Q: What does PBEsol give for the (010) face of ordered Ga0.8Al0.2As [Cm] (thickness t = 6.0 Å)?
A: The CBM depth below vacuum is 4.92 eV.

Task: estimate the HSE06 result for In2TeMoO8 [Cmmm].
Answer: calculated direct gap E_g,dir 1.003 eV and direction-averaged hole mass m_h (harmonic mean) 0.255 m_0